Computed values

Crystal & Symmetry & Functional & Longitudinal wave velocity of the polycrystalline aggregate [km/s] & Polycrystalline shear wave velocity [km/s] & Θ_D (elastic) [K] \\
\hline
NaCaCdBi & F-43m & PET-OMAD-S (machine-learned potential) & 3.019 & 1.701 & 187.1 \\
Mg2S2Se3TeZn4 & C2 & PBEsol & 4.540 & 2.309 & 269.6 \\
Li2TlAs & Fm-3m & PBEsol & 3.353 & 1.914 & 240.5 \\
Be4OTe3 & P-43m & LDA & 5.348 & 3.144 & 404.0 \\